Crystal & Symmetry & System & experiment & Functional & Remark & Electron affinity (EA) [eV] \\
\hline
In$_4$AlP$_5$(11$\bar{2}$0) surface & R3m, No. 160 & thickness t = 8.3 Å & - & r2SCAN meta-GGA & - & 3.86 \\
anatase TiO$_2$(110) surface & I4$_1$/amd, No. 141 & thickness t = 6.7 Å & TiO2 (anatase, I41/amd): electron affinity = 4.1 eV (conduction band minimum relative to vacuum) & DFT (PBE) & - & 4.26 \\
Sn2AsPCl2 & Pm & sheet, 2 layers & - & SCAN & doubtful & 4.12 \\
PbHgTe$_2$ & R3m, No. 160 & two-dimensional structure, number of layers: 1 & - & HSE06@PBE & doubtful & 4.49 \\
Zn4S3Se & Cm & (010) surface, 5.8 Å film & - & PBE0@PBE & - & 2.75 \\
Si2CGe & P3m1 & (11-20) surface, 7.0 Å film & - & DFT (PBEsol) & - & 4.43 \\
MoSTe & - & neutral tellurium vacancy (V$_\text{Te}$) in a sheet, supercell of 36 atoms & - & DFT (PBEsol) & doubtful & 3.88 \\
MgO & - & (110)-oriented film, thickness ~10 Å, Zn replacing the outermost Mg atoms & - & RPBE & - & 4.27 \\
chalcopyrite CuGaS$_2$(110) surface & I$\bar{4}$2d, No. 122 & thickness t = 3.8 Å & - & r2SCAN meta-GGA & - & 3.31 \\
Sr$_2$GaTaO$_6$(100) surface & I4/m, No. 87 & thickness t = 5.5 Å & - & DFT (PBEsol) & - & 1.59 \\
LiBGeO$_4$(100) surface & I$\bar{4}$, No. 82 & thickness t = 6.8 Å & - & DFT (PBEsol) & - & 3.31 \\
GeSiO4 & Pmn21 & (100) surface, 8.3 Å film & - & LAK & - & 5.37 \\